Computed values

When the band of the symmetric N-C stretch of CH3 bonded to N (one mode per cell) at the reacting site after the step N-H* + Mo(NtBu)2(NMe2)2 → N-Mo(NtBu)2(NMe2)* + HNMe2 on NH₂/NH-terminated β-Si₃N₄(0001) (6.0 NH₂ nm⁻², 6.0 NH nm⁻²) (simulation cell of 1.5 nm²) is calculated with r2SCAN+rVV10 (remark: not checked against measurements; the product may have lower forms), the per-cell infrared absorption intensity for light polarized normal to the surface is 0.4 km/mol.

We ran rev-vdW-DF2 on the band of the rock of CH2 bonded to two C (mixed with the rock of CH3 bonded to C; one mode per cell) at the reacting site before the step O-Ru(EtCp)* + N2H4 → O-Ru(NHNH2)* + EtCpH (earlier: Ru(EtCp)(dmpd) binds at O-H and loses dmpd as Hdmpd; dmpd = 2,4-dimethylpentadienyl) on Q³ α-cristobalite SiO₂(101) surface (4.9 SiOH nm⁻²) (simulation cell of 1.6 nm²) (remark: not checked against measurements) and found that its per-cell infrared absorption intensity for light polarized normal to the surface is 2.0 km/mol.

We ran rev-vdW-DF2 on the band of the Si-H stretch of SiH bonded to three Si (2 modes per cell) at the reacting site after the step Br* + H* → HBr(g) (at two bonded surface atoms (Ge-Br and Ge-H)) on Si(110) surface with all other sites capped by H (simulation cell of 1.3 nm²) (remark: not checked against measurements; the product may have lower forms) and found that its per-cell infrared absorption intensity for light polarized normal to the surface is 25 km/mol.

We ran r2SCAN+rVV10 on the band of the rock of CH3 bonded to Si (the highest in wavenumber of 3 such; 3 modes per cell) at the reacting site after the step SiMe3Cl → SiMe3* + Cl* on bare monoclinic HfO₂ (1̄11) slab (simulation cell of 1.3 nm²) (remark: not checked against measurements; the product may have lower forms) and found that its per-cell infrared absorption intensity for light polarized normal to the surface is 11 km/mol.